DFT results

HSE06 run on triclinic In3AlP2AsSb (space group No. 1) finished: computed band gap = 1.20 eV
PBEsol run on monoclinic Na4HCl2Br (space group No. 10) finished: transverse sound velocity v_t of the polycrystalline aggregate = 2.388 km s⁻¹, Debye temperature Θ_D from the average sound velocity = 283.4 K